When Zr3Fe2Ir (110) in P4/mmm (9.0 Å thick film) is calculated with LDA, the net magnetic moment μ is 0.23 μB/atom.

We ran HISS on neutral antisite Ag on the In sublattice (Ag_In) in SrAgIn2 in Cmcm (32-atom host supercell) and found that its mean density of states in a window of roughly ±0.4 eV centred on EF is 0.320 states/eV per atom.

We ran PBEsol on a neutral Se vacancy (V_Se) (site 1 of 3) in MgZn5S3Se3 in Cm (36-site supercell, all Δμ = 0 relative to the elemental phases) and found that its ΔEf is 3.46 eV.

We ran r2SCAN+rVV10 on a Sn atom occupying an In lattice site (Sn_In) in InGaS3 in P61 (1/6 substitution) and found that its substitutional energy is 1.45 eV.

We ran TM on a Bi atom occupying a Pb lattice site (Bi_Pb) (site 2 of 7) in Pb7S3Se3Te in P1 (1/14 substitution) (remark: doubtful: it includes the strain energy of another functional's geometry) and found that its substitutional energy is 0.84 eV.

When In2TeSe in P-3m1 is calculated with r2SCAN+D3(BJ), the theoretical direct band gap is 0.625 eV.

We ran BLYP on a neutral Ti-on-Al antisite (11-fold site) in TiIrAl5 in P4/mmm (28-atom cell) and found that its mean density of states in a window of roughly ±0.4 eV centred on EF is 0.456 states/eV per atom.

When a slab cut parallel to the (100) plane of TaGeSb (around 7 Å in thickness, indices relative to the ordered structure's axes, outermost Ta exchanged for Zr) is calculated with PBEsol, the theoretical Eg is 0.00 eV.

When Al2BAs3 (010) in Imm2 (22.8 Å thick film) is calculated with HSE06, the ionization potential is 5.04 eV.

When ordered Mg2.5Zn0.5Ag in Pbam is calculated with HSE06, the mean density of states in a window of roughly ±0.4 eV centred on EF is 0.259 states/eV per atom.

We ran LDA (VWN) on a freestanding sheet of MgBrAt in C2/m (layer number N = 1) (remark: doubtful) and found that its hole eff. mass (directional harmonic avg.) is 0.400 m0.

We ran HSE06 on Y2BiSbO8 (010) in Cmmm (7.2 Å thick film) and found that its theoretical direct band gap is 2.410 eV.

We ran PBEsol on Ga5Al3Sb8 in Cm and found that its formation enthalpy is -0.11 eV/atom.

When FeGe in Pm-3m is calculated with SCAN (remark: doubtful), the mean density of states in a window of roughly ±0.4 eV centred on EF is 0.349 states/eV per atom.

When ThCr2Si2-type BaRu2As2 (101) (7.8 Å thick film) is calculated with PBEsol, the WF is 4.23 eV.

We ran r2SCAN+SOC on HfZr5P6 in C2/m and found that its mean density of states in a window of roughly ±0.4 eV centred on EF is 0.495 states/eV per atom.